Relaxed structures from a DFT study of N on As's site at the Ga core of the 90° Shockley partial in GaAs (F-43m)

They can include metastable forms and reference structures, such as a clean host or a free molecule. Learned potentials proposed many of the starting structures, and made any amorphous part.

The defect in the dipole's cell (As287Ga288N, charge +2), relaxed in r2SCAN:
576
Lattice="19.6274 -19.6999 0.0151 21.968 19.6999 -0.0305 0 0 16.0337" pbc="T T T"
As 15.681 -13.523 0.008
Ga 18.003 -12.704 0.009
As 10.981 -10.249 0.021
As 17.97 -10.244 0.01
Ga 20.29 -9.431 0.007
As 20.325 -6.973 0.013
As 27.205 -6.997 0.005
Ga 22.643 -6.154 0.008
Ga 29.506 -6.199 0.024
Ga 8.614 -6.103 0.016
Ga 15.704 -6.134 0.005
As 15.828 -3.676 0.003
As 22.763 -3.694 0.008
As 29.561 -3.743 0.016
As 8.537 -3.623 0.008
Ga 3.814 -2.873 0.007
Ga 18.191 -2.866 0.009
Ga 25.084 -2.869 -0.002
As 3.499 -0.414 0.027
As 18.517 -0.421 0.007
Ga 7.939 0.498 0.031
As 35.45 2.831 0.001
As 21.127 2.869 0.001
Ga 23.465 3.706 -0.002
Ga 37.761 3.719 -0.017
As 30.601 6.105 0.03
As 16.697 6.177 0.014
As 23.581 6.161 0
Ga 12.148 7.013 -0.012
Ga 18.997 6.985 0.002
Ga 25.912 6.977 0.003
Ga 32.938 6.959 -0.001
As 12.139 9.43 -0.005
As 19.018 9.432 0.005
As 25.952 9.441 -0.002
Ga 14.437 10.211 0.032
Ga 21.317 10.261 -0.006
Ga 28.279 10.266 0.009
As 21.28 12.718 -0.011
As 28.261 12.74 -0.009
Ga 16.69 13.466 -0.008
Ga 23.583 13.541 -0.015
Ga 18.849 16.8 -0.024
Ga 30.585 3.619 0.086
As 14.407 12.648 0.071
Ga 31.871 -3.015 0.217
Ga 13.886 0.606 0.322
As 32.428 -0.625 0.725
Ga 11.679 0.625 1.435
As 34.723 -0.615 1.737
As 10.984 2.956 1.822
Ga 12.177 -6.041 1.949
As 12.246 -3.546 1.865
Ga 24.32 0.421 1.938
Ga 6.561 3.774 1.927
Ga 8.733 6.97 1.924
As 16.992 -16.809 2.004
Ga 19.297 -15.979 2.005
As 19.177 -13.528 2.007
As 26.064 -13.5 1.974
Ga 14.472 -12.736 2.016
Ga 21.482 -12.71 2.003
As 14.466 -10.251 2.012
As 21.443 -10.257 2.007
As 28.325 -10.29 1.975
Ga 30.62 -9.502 2.009
Ga 9.816 -9.389 2.027
Ga 16.802 -9.426 2.017
Ga 23.745 -9.435 2.005
As 30.607 -7.078 2.012
As 16.838 -6.957 2.026
As 23.771 -6.984 2.01
As 9.832 -6.891 2.016
Ga 26.076 -6.179 2.006
Ga 19.178 -6.149 2.019
As 5.035 -3.666 2.017
As 19.303 -3.689 2.027
As 26.165 -3.723 2.004
Ga 35.105 -3.034 2.007
Ga 21.642 -2.86 2.01
Ga 28.468 -2.933 2.017
Ga 7.352 -2.785 2.047
Ga 14.694 -2.806 1.995
As 28.785 -0.476 1.953
As 21.961 -0.411 1.992
Ga 4.669 0.434 2.03
Ga 17.509 0.42 2.047
Ga 39.283 0.438 1.953
As 4.3 2.881 1.962
As 17.671 2.876 1.99
As 24.628 2.869 1.992
Ga 34.158 3.578 2.007
Ga 19.989 3.7 1.998
Ga 27.003 3.667 2
Ga 13.223 3.83 1.98
As 27.086 6.138 2.001
As 34.103 6.079 1.994
As 13.277 6.246 2.006
As 20.122 6.153 2.006
Ga 29.434 6.942 2.04
Ga 15.579 6.993 2.02
Ga 22.433 6.985 2.003
As 15.586 9.425 2.031
As 22.471 9.444 2.001
As 29.463 9.433 2.013
Ga 17.876 10.244 2.011
Ga 24.786 10.27 1.999
As 17.834 12.691 2.007
As 24.764 12.733 1.991
Ga 20.119 13.526 1.995
Ga 27.082 13.568 1.997
As 20.008 15.98 1.979
Ga 22.286 16.818 1.972
As 21.979 19.278 1.952
Ga 32.892 -6.301 2.118
As 15.226 -0.4 2.09
As 7.06 -0.325 2.147
As 31.708 2.773 2.139
As 32.853 -3.87 2.241
Ga 31.03 0.398 2.456
As 11.777 -0.368 3.704
Ga 11.18 -2.755 3.929
As 38.081 -0.425 3.897
Ga 27.637 0.403 3.908
Ga 35.694 0.42 3.871
Ga 9.867 3.823 3.897
As 9.863 6.241 3.942
As 20.468 -16.817 3.999
Ga 22.763 -15.988 3.991
As 15.68 -13.53 4.016
As 22.632 -13.542 4.003
Ga 18.005 -12.711 4.011
Ga 24.92 -12.718 3.998
As 10.981 -10.257 4.025
As 17.973 -10.251 4.017
As 24.875 -10.277 4.004
Ga 27.174 -9.497 3.988
Ga 13.302 -9.377 4.008
Ga 20.294 -9.437 4.014
As 27.166 -7.062 4.004
As 20.326 -6.98 4.019
As 13.32 -6.883 3.992
Ga 29.469 -6.334 4.015
Ga 22.642 -6.158 4.015
Ga 15.68 -6.105 4.03
Ga 8.668 -6.007 4.022
As 29.459 -3.92 4.004
As 36.238 -3.765 4.029
As 22.756 -3.701 4.014
As 15.777 -3.638 4.047
As 8.695 -3.493 4.019
Ga 3.784 -2.876 4.003
Ga 25.073 -2.885 4.008
Ga 18.161 -2.845 4.03
As 3.45 -0.419 3.973
As 25.336 -0.429 3.983
Ga 1.131 0.427 3.968
Ga 20.868 0.422 4.034
As 28.141 2.827 4.028
As 14.284 2.875 3.967
As 21.131 2.873 4.001
As 35.424 2.864 3.993
As 7.596 3 3.969
Ga 16.579 3.692 4.01
Ga 23.47 3.7 3.996
Ga 37.764 3.71 3.975
As 16.684 6.143 4.019
As 23.59 6.161 4.002
Ga 32.939 6.947 4.007
Ga 12.153 7.028 4.008
Ga 18.984 6.965 4.011
Ga 25.922 6.984 4.002
As 19.014 9.416 4.01
As 12.136 9.45 4.014
As 25.967 9.455 3.999
Ga 14.445 10.201 4.042
Ga 21.311 10.251 4.005
Ga 28.297 10.295 4.008
As 21.273 12.707 3.998
As 28.304 12.782 3.995
Ga 16.691 13.485 4.019
Ga 23.573 13.531 3.992
As 23.457 15.988 3.977
Ga 18.852 16.822 3.975
As 18.519 -0.402 4.094
Ga 14.076 0.405 4.078
Ga 30.566 3.611 4.133
As 30.595 6.099 4.072
As 14.425 12.628 4.081
Ga 31.667 -3.043 4.245
Ga 8.092 0.614 4.251
As 31.149 -0.639 4.774
Ga 10.308 0.62 5.351
As 28.845 -0.626 5.765
As 34.779 -0.477 5.92
Ga 39.244 0.426 5.912
As 10.944 2.94 5.908
As 21.967 19.286 5.932
As 16.979 -16.816 6.009
Ga 19.297 -15.989 6.009
As 19.172 -13.536 6.017
As 26.055 -13.5 6.017
Ga 14.507 -12.686 6.021
Ga 21.48 -12.722 6.013
As 21.44 -10.268 6.019
As 28.318 -10.262 6.005
As 14.479 -10.212 6.016
Ga 23.744 -9.452 6.014
Ga 30.618 -9.479 6.033
Ga 9.813 -9.397 6.027
Ga 16.815 -9.414 6.02
As 30.607 -7.052 6.042
As 16.848 -6.953 6.023
As 23.761 -7.003 6.019
As 9.825 -6.902 6.022
Ga 26.07 -6.227 6.018
Ga 19.185 -6.146 6.023
Ga 12.168 -6.045 6.019
As 26.13 -3.776 6.017
As 4.994 -3.705 6
As 19.307 -3.689 6.026
As 12.22 -3.556 6.024
Ga 28.424 -3.031 5.99
Ga 21.647 -2.863 6.02
Ga 35.08 -2.941 6.016
Ga 7.295 -2.819 5.993
As 6.738 -0.406 6.02
As 21.968 -0.415 6.037
Ga 4.463 0.422 6.012
Ga 24.292 0.434 6.008
As 4.247 2.881 5.996
As 17.688 2.868 6.022
As 24.599 2.88 6.014
Ga 13.234 3.726 5.975
Ga 20.007 3.689 6.013
Ga 26.962 3.695 6.004
Ga 34.238 3.695 6.035
Ga 6.502 3.769 5.991
As 20.12 6.146 6.015
As 13.264 6.17 5.997
As 27.071 6.156 6.014
As 34.156 6.159 6.009
Ga 8.716 7.008 5.962
Ga 15.562 6.967 6.023
Ga 22.432 6.973 6.007
Ga 29.416 6.968 6.048
As 15.578 9.405 6.043
As 22.468 9.432 6.007
As 29.454 9.446 6.019
Ga 17.872 10.223 6.014
Ga 24.782 10.251 6.003
As 17.84 12.668 6.01
As 24.748 12.712 5.995
Ga 20.116 13.528 5.999
Ga 27.061 13.537 5.99
As 20.003 15.987 5.984
Ga 22.283 16.825 5.978
Ga 32.901 -6.287 6.095
Ga 14.635 -2.779 6.072
Ga 17.326 0.426 6.093
As 32.868 -3.855 6.174
As 14.932 -0.331 6.228
As 31.91 2.827 6.151
Ga 32.551 0.444 6.458
As 10.188 -0.362 7.663
Ga 10.81 -2.754 7.93
As 25.501 -0.428 7.943
Ga 27.894 0.416 7.9
Ga 35.931 0.394 7.877
Ga 9.874 3.798 7.947
As 20.455 -16.819 8.023
Ga 22.75 -15.987 8.02
As 15.683 -13.523 8.024
As 22.635 -13.537 8.022
Ga 18.006 -12.704 8.024
Ga 24.919 -12.689 8.017
As 10.979 -10.247 8.036
As 17.972 -10.245 8.026
As 24.89 -10.249 8.024
Ga 27.2 -9.47 8.027
Ga 13.305 -9.39 8.028
Ga 20.293 -9.432 8.022
As 20.326 -6.974 8.028
As 27.211 -7.017 8.029
As 13.337 -6.903 8.019
Ga 22.645 -6.155 8.023
Ga 29.507 -6.205 8.04
Ga 8.591 -6.126 8.023
Ga 15.696 -6.127 8.033
As 36.228 -3.792 8.003
As 8.504 -3.664 8.009
As 15.812 -3.669 8.039
As 22.764 -3.696 8.024
As 29.562 -3.747 8.032
Ga 3.794 -2.884 8.011
Ga 18.178 -2.861 8.037
Ga 25.085 -2.872 8.013
As 3.402 -0.432 8.025
As 38.229 -0.433 7.954
Ga 1.072 0.42 8.007
Ga 7.897 0.426 7.97
Ga 20.829 0.423 8.025
As 35.452 2.831 8.016
As 7.644 2.888 7.972
As 21.112 2.87 8.033
As 28.179 2.856 7.983
As 14.351 3.003 8.016
Ga 23.453 3.702 8.022
Ga 37.764 3.718 7.996
Ga 16.636 3.755 8.027
As 30.601 6.106 8.046
As 9.855 6.216 7.966
As 16.708 6.188 8.029
As 23.574 6.157 8.019
Ga 12.153 6.994 7.996
Ga 19.003 6.991 8.02
Ga 25.906 6.969 8.02
Ga 32.938 6.961 8.014
As 12.139 9.418 8.007
As 19.021 9.436 8.022
As 25.943 9.431 8.014
Ga 14.436 10.212 8.046
Ga 21.318 10.259 8.011
Ga 28.269 10.252 8.024
As 21.275 12.715 8.005
As 28.243 12.718 8.003
Ga 16.69 13.467 8.008
Ga 23.576 13.533 7.998
As 23.461 15.99 7.985
Ga 18.849 16.802 7.992
As 18.496 -0.415 8.06
Ga 30.584 3.619 8.101
As 14.406 12.648 8.088
Ga 31.873 -3.017 8.234
Ga 13.891 0.623 8.309
As 32.431 -0.626 8.741
Ga 11.629 0.705 9.309
As 34.726 -0.616 9.754
As 12.196 -3.473 9.933
As 16.988 -16.812 10.022
Ga 19.291 -15.98 10.022
As 19.175 -13.529 10.025
As 26.065 -13.521 10.017
Ga 14.472 -12.737 10.03
Ga 21.478 -12.71 10.021
As 14.466 -10.251 10.028
As 21.443 -10.258 10.024
As 28.328 -10.312 10.034
Ga 30.619 -9.51 10.022
Ga 9.816 -9.392 10.043
Ga 16.803 -9.428 10.033
Ga 23.745 -9.436 10.025
As 30.606 -7.085 10.029
As 16.84 -6.96 10.042
As 23.772 -6.985 10.026
As 9.826 -6.893 10.026
Ga 19.179 -6.152 10.034
Ga 26.078 -6.182 10.021
Ga 12.158 -5.995 9.995
As 4.995 -3.703 10.028
As 19.305 -3.692 10.042
As 26.168 -3.725 10.018
Ga 35.105 -3.037 10.024
Ga 21.644 -2.861 10.025
Ga 28.47 -2.934 10.032
Ga 14.661 -2.801 10.025
As 28.789 -0.477 9.967
As 6.894 -0.427 10.014
As 21.963 -0.413 10.013
Ga 4.524 0.427 10.012
Ga 24.322 0.421 9.955
Ga 39.269 0.434 9.981
As 4.288 2.882 10.02
As 24.628 2.868 10.009
As 10.979 2.984 9.983
Ga 34.158 3.577 10.022
Ga 6.562 3.749 9.973
Ga 19.981 3.695 10.044
Ga 27.004 3.667 10.016
Ga 13.226 3.852 9.985
As 20.114 6.148 10.028
As 27.085 6.136 10.018
As 34.102 6.079 10.009
As 13.275 6.261 10.028
Ga 8.738 6.943 10.001
Ga 15.58 6.998 10.031
Ga 22.427 6.978 10.024
As 15.585 9.428 10.047
As 22.463 9.435 10.02
As 29.462 9.43 10.028
Ga 17.875 10.244 10.028
Ga 24.778 10.255 10.017
As 17.832 12.69 10.025
As 24.746 12.716 10.008
Ga 20.116 13.523 10.012
Ga 27.062 13.536 10.009
As 20.002 15.977 9.997
Ga 22.28 16.814 9.989
As 21.959 19.273 9.988
Ga 32.891 -6.305 10.135
Ga 7.318 -2.883 10.05
As 15.134 -0.387 10.141
Ga 17.45 0.424 10.095
As 17.656 2.877 10.061
Ga 29.434 6.941 10.056
As 31.709 2.773 10.153
As 32.854 -3.873 10.259
Ga 31.033 0.398 10.47
As 11.474 -0.172 11.776
As 38.075 -0.428 11.924
Ga 27.643 0.403 11.921
Ga 35.689 0.418 11.892
As 20.45 -16.822 12.024
Ga 22.735 -15.985 12.021
As 15.678 -13.535 12.029
As 22.624 -13.54 12.026
Ga 18.001 -12.713 12.028
Ga 24.912 -12.719 12.024
As 10.98 -10.257 12.042
As 17.973 -10.255 12.031
As 24.871 -10.278 12.025
Ga 27.168 -9.486 12.017
Ga 13.301 -9.381 12.022
Ga 20.292 -9.439 12.029
As 27.163 -7.054 12.025
As 20.329 -6.983 12.032
As 13.322 -6.883 12.005
Ga 29.468 -6.334 12.031
Ga 22.643 -6.157 12.028
Ga 15.684 -6.107 12.046
Ga 8.661 -6.04 12.034
As 29.459 -3.92 12.02
As 36.236 -3.769 12.049
As 22.76 -3.702 12.026
As 8.672 -3.525 12.029
Ga 3.777 -2.897 12.025
Ga 18.163 -2.852 12.044
Ga 25.076 -2.882 12.019
Ga 11.101 -2.662 12.005
As 3.438 -0.437 12.013
As 25.344 -0.428 11.995
Ga 1.115 0.423 12.004
Ga 20.861 0.418 12.05
Ga 7.548 0.636 12.043
As 28.145 2.827 12.043
As 14.17 2.907 12.035
As 21.137 2.868 12.029
As 35.42 2.862 12.01
As 7.726 3.015 12.046
Ga 23.476 3.698 12.017
Ga 37.758 3.706 11.989
As 9.889 6.14 12.029
As 16.665 6.14 12.038
As 23.589 6.158 12.021
Ga 32.94 6.946 12.023
Ga 12.145 7.033 12.034
Ga 18.974 6.958 12.031
Ga 25.922 6.98 12.02
As 19.005 9.409 12.028
As 25.964 9.45 12.017
As 12.128 9.451 12.032
Ga 21.304 10.244 12.025
Ga 28.295 10.286 12.024
As 21.267 12.701 12.017
As 28.294 12.772 12.01
Ga 16.688 13.48 12.038
Ga 23.568 13.522 12.011
As 23.449 15.979 11.997
Ga 18.849 16.818 11.994
As 15.778 -3.641 12.057
As 18.505 -0.409 12.111
Ga 13.943 0.45 12.1
Ga 30.568 3.611 12.149
Ga 16.514 3.694 12.068
As 30.595 6.099 12.089
Ga 14.442 10.193 12.061
As 14.422 12.621 12.1
Ga 10.104 3.693 12.222
Ga 31.668 -3.044 12.262
As 31.15 -0.639 12.789
As 28.847 -0.625 13.781
Ga 10.922 1.086 13.817
As 34.775 -0.478 13.94
Ga 39.245 0.425 13.938
As 16.968 -16.818 14.027
Ga 19.28 -15.99 14.029
As 19.164 -13.536 14.035
As 26.066 -13.506 14.028
Ga 14.508 -12.694 14.034
Ga 21.469 -12.718 14.033
As 21.434 -10.265 14.036
As 28.317 -10.26 14.022
As 14.483 -10.224 14.024
Ga 9.815 -9.399 14.047
Ga 16.817 -9.42 14.034
Ga 23.735 -9.444 14.028
As 16.855 -6.96 14.034
As 23.757 -6.997 14.034
As 9.826 -6.901 14.042
Ga 19.19 -6.152 14.036
Ga 26.063 -6.211 14.032
Ga 12.169 -6.055 14.025
As 26.128 -3.764 14.032
As 4.998 -3.705 14.025
As 19.316 -3.697 14.035
As 12.235 -3.552 14.009
Ga 28.425 -3.029 14.006
Ga 7.317 -2.88 14.006
Ga 21.653 -2.867 14.033
Ga 35.078 -2.942 14.034
As 21.98 -0.42 14.041
Ga 4.514 0.426 14.014
Ga 24.301 0.433 14.019
As 4.249 2.878 14.008
As 17.671 2.861 14.038
As 24.612 2.879 14.029
N 10.989 3.043 13.952
Ga 12.948 3.694 14.009
Ga 19.999 3.688 14.029
Ga 26.971 3.696 14.021
Ga 6.5 3.756 14.035
As 13.215 6.142 14.024
As 20.117 6.144 14.032
As 27.075 6.157 14.032
As 34.155 6.157 14.026
Ga 15.537 6.929 14.046
Ga 8.73 7.01 13.995
Ga 22.432 6.972 14.025
As 22.467 9.431 14.025
As 29.455 9.448 14.038
Ga 17.857 10.206 14.032
Ga 24.783 10.252 14.022
As 17.833 12.656 14.029
As 24.751 12.714 14.014
Ga 20.111 13.521 14.018
Ga 27.068 13.534 14.011
As 20.002 15.982 14.003
Ga 22.284 16.82 14.001
As 21.972 19.281 13.969
Ga 30.614 -9.474 14.053
As 30.604 -7.049 14.06
Ga 32.901 -6.288 14.113
Ga 14.648 -2.774 14.077
As 6.867 -0.429 14.07
Ga 17.297 0.42 14.098
Ga 34.236 3.694 14.053
Ga 29.419 6.969 14.066
As 15.558 9.377 14.062
As 32.867 -3.856 14.191
As 14.88 -0.321 14.225
As 31.909 2.826 14.168
Ga 32.548 0.444 14.476
As 10.241 -0.296 15.735
Ga 10.072 3.709 15.692
Ga 10.869 -2.767 15.911
Ga 27.895 0.416 15.918
Ga 35.928 0.395 15.894
As 7.753 2.939 15.948
As 9.888 6.151 15.942
As 20.449 -16.822 16.031
Ga 22.737 -15.991 16.035
As 22.633 -13.538 16.031
Ga 24.913 -12.682 16.021
As 24.885 -10.241 16.03
Ga 13.312 -9.408 16.033
Ga 27.189 -9.443 16.027
As 13.351 -6.929 16.012
As 36.228 -3.793 16.021
As 25.501 -0.426 15.961
As 38.225 -0.434 15.974
Ga 1.131 0.422 16.019
Ga 20.844 0.421 16.022
As 28.181 2.855 16.002
As 14.26 2.995 15.985
Ga 16.573 3.747 16.01
As 23.477 15.999 16.004
